Computed values

r²SCAN+rVV10 predicts that SrPuBr6 in R-3 has an E_form of -1.9 eV atom⁻¹.
r2SCAN predicts that LaPt2Ag2 in I4/mmm has an E_form of -0.6 eV atom⁻¹.